Calculated properties

Q: What does r²SCAN with spin–orbit coupling give for RhPd$_6$Ag (C2/m)?
A: The magneto-crystalline anisotropy energy density K$_{MCA}$ is 0.59 MJ/m³, the magneto-crystalline anisotropy energy E$_{MCA}$ is 0.44 meV per magnetic atom, the anisotropy field B$_a$ is 4.3 T, the magnetic hardness parameter √(K/(μ₀M_s²)) is 2.50, the theoretical maximum energy product is 24 kJ/m³ and the spin magnetization is 0.34 T.